DFT results

Compound; Symmetry; Functional; Remark; top zone-centre optical mode [cm⁻¹]
Au2 Pt1 Sc3; P4/mmm, tetragonal; HSE; without LO-TO splitting; 285
As4 La1 S4 Sc3; Pm, monoclinic; MACE-MPA-0 (machine-learned potential); without LO-TO splitting; 303